clean (111) surface of palladium, recoil ejection of Pd from the surface, kick along the outward normal to the Pd atom, which has 9 Pd-Pd bonds to the surface and is outermost, 0.79 nm² cell at 0 K | r2SCAN | average Pd-Pd bond length to the surface before the kick: 2.76 Å | pre-kick Bader charge of the kicked Pd: -0.03 e | avg. Bader charge (bonded Pd neighbors, pre-kick): -0.01 e
molybdenum phosphide in P-6m2, No. 187, Ti diffusing by the vacancy mechanism, on Mo's site, paired with a vacancy of Mo | optB86b-vdW on r2SCAN geometries (remark: not checked against measurements; a structure wasn't relaxed in its final electronic state; a saddle isn't fully relaxed; activation energies built on it missed their lab check) | activation energy for migration within the (001) plane: 3.98 eV | E_m (3D), upper bound: 5.39 eV | energy of the highest solute–vacancy exchange transition state above the lowest-energy solute–vacancy pair: 2.96 eV
process HF + SiF3(SiH2PH2) → SiF4 + SiH3(PH2) in the aqueous phase, undissociated molecules at 1 mol/L in pure water, no explicit solvent | ωB97M-V/C-PCM//B3LYP-D4 (remark: checked against only a few measurements) | Gibbs free energy change for the reaction at 25 °C: -132.8 kJ mol⁻¹
single F adatom on bare rutile TiO2(110) | r2SCAN+rVV10 (remark: this method missed its lab check on barriers; it may desorb before it hops; the search for paths was incomplete; a saddle lies slightly off the traced path; may depend on the cell and k-mesh; depends on the slab's thickness) | lowest hopping diffusion barrier: 1.287 eV | hopping diffusion barrier along the second easiest direction: 3.072 eV